First-principles data

DD-PBE0 on HSE06 geometries run on periclase (MgO), Mn_Mg, charge +2, spin 3/2, about Oh symmetry, nucleus: Mn with 6 O at 1.93 Å, part of the defect and with the most spin (remark: not checked against measurements) finished: ⁵⁵Mn NQCC (eQV_zz/h) = 0.00 MHz
hybrid DFT (HSE06) run on wurtzite GaN (space group No. 186), Mn_Ga-S_N, charge +1, spin 2, about Cs symmetry, nucleus: Mn with 3 N at 1.90 to 1.97 Å and 1 S at 2.34 Å, part of the defect and with the most spin (remark: not checked against measurements) finished: ⁵⁵Mn NQCC (eQV_zz/h) = -31.2 MHz, EFG asymmetry parameter η = 0.34